Compound; Space group; System; Functional; Remark; Binding energy to the dislocation (positive = attractive) for a mid-gap Fermi level, charge state +1 at the core and +2 in the bulk [eV]; Binding energy to the dislocation in charge state +1 (positive = attractive) [eV]; Binding energy to the dislocation in charge state 0 (positive = attractive) [eV]
Si; No. 227; substitutional Te on the Si site at the Lomer dislocation core, Burgers vector 1/2⟨110⟩, line along ⟨110⟩, glide plane (001), core structure: 5/7 ring, one defect per 15.4 Å of line; r2SCAN; "this method missed its lab check; the crystal between the cell's cores is strongly sheared"; 1.06; 1.10; 1.41